First-principles data

O vacancy in amorphous Ga–Sn–Zn–O with a cation ratio Ga:Sn:Zn of 1:2:4, 12 sites able to capture electrons sampled, E_F − E_CBM = 0 | HSE06 (relaxed in HSE06) (remark: a learned potential made the glass; not checked against measurements) | site fraction with stable q = 0 58 % | site fraction with stable q = +2 42 %